Simulation summary

According to PBEsol (partly with r²SCAN force constants) + T-matrix and Boltzmann transport, Au on Si's site in β-Si3N4 (P63/m) (charge -3, Au relaxed off the site, no free-carrier scattering, 1e20 defects/cm³, 300 K, relaxation-time approximation) (remark: the same calculation in r2SCAN missed its lab check on dopants that give free carriers; the defect's scattering is probably a little low; this method makes the pure crystal's conductivity far too high) has a phonon frequency (below which 50% of the heat is carried) of 5.3 THz and a phonon mean free path (below which 50% of the heat is carried) of 22 nm.

At the HSE06 (partly with r²SCAN force constants) + T-matrix and Boltzmann transport level, a Zr_{Si} center in 4H-carborundum (4H polytype, quasi-cubic (k) Si site, neutral, 1e20 defects/cm³, 300 K, relaxation-time approximation) (remark: the same calculation in r2SCAN missed its lab check; from a small supercell, whose images affect the defect strongly) shows a phonon frequency (below which 50% of the heat is carried) of 2.6 THz and a phonon mean free path (below which 50% of the heat is carried) of 1300 nm.